compound; symmetry; system; method; energy difference ΔE with respect to the unstrained lattice [meV/atom]; average in-plane stress (tensile positive) [GPa]
SiO2; Pccn; +0.8% biaxial strain in the (100) plane; DFT-PBEsol; 1.017; 1.544